{"compound": "bilayer of GaSe-type Ga2SeTe (Te-Ga-Ga-Se from the bottom) on ZrSe2 in AbC AbbA stacking", "system": "site order bottom to top, uppercase = anion, coherently strained layers", "method": "LDA", "remark": "not checked against measurements; rough, as the gap is nearly or fully closed", "VBM relative to the vacuum level above [eV]": -5.192, "conduction-band minimum (CBM) measured from the upper-surface vacuum level [eV]": -5.249}
{"compound": "MgF2 surface with (110) orientation", "system": "ligand transfer F* + B(CH3)3 → CH3* + BF(CH3)2, which hands CH3 to a top Mg atom (originally bonded to 5 F), A = 1.58 nm² per surface cell", "method": "ωB97M-V//r2SCAN+rVV10", "remark": "not checked against measurements", "pre-reaction adsorption energy, negative for a bound state [eV]": -0.80, "reaction energy from the separated reactants to the adsorbed products, before desorption [eV]": 1.18, "reaction energy from the separated reactants to the separated products, in the surface's lowest form found [eV]": 1.89}
{"compound": "Si0.5Ge0.5(100) (2×1) reconstruction with one H on each atom of the dimers", "system": "etch step (*Ge)2(*SiH)GeH + I(g) → (*Ge)2(*SiH)Ge• + HI(g) (I• taking H), A = 1.22 nm² per surface cell", "method": "HSE06-D3(BJ)//r2SCAN+rVV10 with a ωB97M-V cluster correction", "remark": "r2SCAN+rVV10 missed its lab check on barriers; a barrierless path may exist; a lower path may exist; no saddle was found; one random arrangement of the alloy; semilocal DFT tends to lower or remove radicals' barriers", "E_a from the adsorbed state [eV]": 0.26}
{"compound": "rock salt-type AlN:Be,Hf (8.33% Be, 8.33% Hf, relative to all cations)", "system": "relaxed lattice parameters and positions (zero stress), one Al40Be4Hf4N48 SQS, no configurational averaging", "method": "r2SCAN+rVV10", "remark": "the same calculation in HSE06 missed its lab check", "calculated E_g (counting any defect levels) [eV]": 2.76}
{"compound": "reaction Ru(chd)(CO)3* → Ru(cyclo[CH2CHCHCHCHCH])(CO)3* + H* on Ru(10-15) precovered with 5.9 O per nm²", "system": "1.69 nm² cell, chd: 1,3-cyclohexadiene", "method": "rev-vdW-DF2", "remark": "this method missed its lab check on clean surfaces' barriers; the layer rearranges into a higher form than its reference, and a lower one may exist; the search may have missed a lower arrangement of the layer; the clean surface was searched harder than the layer; it binds differently on the clean surface", "ΔE_TS relative to the clean surface (gas-phase reference for both) [eV]": 1.94}
{"compound": "amorphous multicomponent oxide with In, Ga and Zn cations in a mole ratio of 5:1:3", "system": "Zn atom (bonded to 5 O; 3.98 Å from the defect) at an O vacancy (charge +2; the missing O was bonded to 2 In and 2 Zn; nearest metals In at 2.1 Å, Zn at 2.2 Å, In at 2.6 Å, Zn at 2.8 Å and In at 3.4 Å)", "method": "r2SCAN", "remark": "not checked against measurements; a learned potential made the glass; without the cell's charged background, about 0.2 eV higher per unit of positive charge; with the core hole its sign may differ", "initial-state Zn 1s core-level binding energy shift relative to the Zn average in the defect-free film [eV]": -0.07, "initial-state Zn 1s core-level shift (CLS) from the same atom's binding energy in the pristine structure [eV]": 0.08}
{"compound": "amorphous multicomponent oxide with In, Ga and Zn cations in a mole ratio of 2:3:1", "system": "Zn atom (with a share of the trapped electrons; neighbours O at 1.89, 1.95 and 2.11 Å; nearest metal Ga at 2.45 Å; 1.95 Å from the defect) at an O vacancy (charge 0; the missing O was bonded to 1 In, 1 Ga and 2 Zn; nearest metals Ga at 1.3 Å, Zn at 1.8 Å, Zn at 1.9 Å, In at 2.4 Å and In at 3.3 Å)", "method": "r2SCAN", "remark": "a learned potential made the glass", "change in atomic-sphere s occupancy Δn_s (same atom, with the defect minus without)": 0.08}
{"compound": "loss of one F atom from adsorbed MoO2F2 to the Mo(110) surface, leaving MoO2F* and F*, at a zinc precoverage of 14.3 atoms per nm²", "system": "lateral cell area: 1.12 nm²", "method": "RPBE//rev-vdW-DF2", "E_a from the adsorbed reactant [eV]": 0.51, "transition-state energy relative to the gas-phase reactant [eV]": 0.55, "ΔE_TS relative to the clean surface (gas-phase reference for both) [eV]": 2.58}
{"compound": "fluorine incorporated in place of oxygen in an amorphous In-Zn-O network (In-to-Zn ratio of 1 to 3)", "system": "O site originally coordinated by three In (2.08, 2.11, 2.35 Å) and one Zn (2.15 Å)", "method": "r2SCAN", "remark": "a learned potential made the glass; not checked against measurements; one site in one model", "Fermi level, counted upwards from the conduction band minimum, at which the ion takes two electrons and parts into a neutral O vacancy and a distant ion (charge +1) [eV]": 0.75}
{"compound": "bare NiSi (010) substrate (Pnma axes, b < a, c)", "system": "C atom (bonded to O and Ni, and to Ni of the surface; one of 2 alike) of intact adsorbed Ni(CO)4, adsorbate coverage of 0.89 per nm²", "method": "r2SCAN+rVV10", "remark": "the thin slab distorts; the surface is metastable, as it has a lower form; partly dissociated, with a bond stretched by over 18%; at best metastable, as a reacted form is lower", "d_C-O [angstrom]": 1.16, "d_C-Ni [angstrom]": 1.99, "interatomic distance of the C-Ni bond (adsorbate to substrate) [angstrom]": 1.86, "height above the topmost non-hydrogen atom of the adsorbate-free surface [angstrom]": 2.1}
{"compound": "zircon-type hafnium(IV) silicate", "system": "(Al_{Si}–Si_{Hf}) defect complex, charge -2, spin 1/2, about C1 symmetry, nucleus: Hf with 8 O at 2.07 to 2.25 Å, 3.15 Å from the atom with the most spin", "method": "r2SCAN on HSE06 geometries", "site spin magnetisation (Voronoi-cell integration) [electrons]": 0.002}
{"compound": "fivefold-coordinated site on the α-AlF3 (01-12) surface", "system": "ligand transfer F* + SiCl(CH3)3 → Cl* + SiF(CH3)3, which hands Cl to a top Al atom (originally bonded to 5 F), A = 1.92 nm² per surface cell", "method": "rev-vdW-DF2//r2SCAN+rVV10", "remark": "not checked against measurements; the ligand ends on another atom", "energy of the separated products relative to the most strongly bound state found [eV]": 1.60}